r2SCAN with the RPA's correction predicts that a neutral Zn-site vacancy (V_{Zn}) in cation-ordered wurtzite Zn3WN4 has a formation energy of a neutral Zn vacancy including the random phase approximation correction of 5.49 eV.